{"formula": "V₂Al₂BaO₈", "sg": "P3̄, no. 147", "xc": "revPBE0", "magnetic moment [μB/atom]": 0.15}
{"formula": "Ni2FeTaO6", "sg": "R3", "xc": "PBEsol", "magnetic moment [μB/atom]": 0.50}